With GFN1-xTB (tight binding), we obtain for beta-silicon nitride [P6_3/m] (+0.75% shear strain between [11-20] and [1-100]) a conduction-band effective mass of 1.26 m0. As measured, Si3N4 (amorphous) has an electron mass of 0.5 m_e (film, approximate value).